In experiments on unstrained MnPt3 (phase not stated), the ordered moment is 3.6 μB (for Mn, 77 K, atomically ordered). LDA (VWN) predicts that MnPt3 (Pm-3m) (at the lattice parameters of MnNi3) has an electronic density of states near the Fermi level (within about 0.2 eV) of 0.888 states/eV per atom, a DOS spin polarization near EF of 40.30 % and a highest spin magnetic moment among all atomic sites of 2.930 μ_B.
DFT-PBEsol gives CeTi2Si2Sb (P4mm) an electronic density of states near the Fermi level (within about 0.2 eV) of 1.810 states/eV per atom, a DOS spin polarization near EF of 35.76 % and a highest spin magnetic moment among all atomic sites of 0.576 μ_B.